formula  system  theory  remark  solution energy per Ba from rock-salt (B1) BaO, precipitating monoclinic HfO2 [eV per Ba]
Pca2_1 Hf0.5Zr0.5O2 (100) slab in vacuum (6 cation layers)  polar axis c, alternating Hf and Zr cation planes, 1×2 surface supercell, unpassivated, 1 Ba_Hf + 1 V_O per 51 Å² cell, dopants in the middle layers  r²SCAN on r²SCAN+rVV10 geometries  not checked against measurements  1.546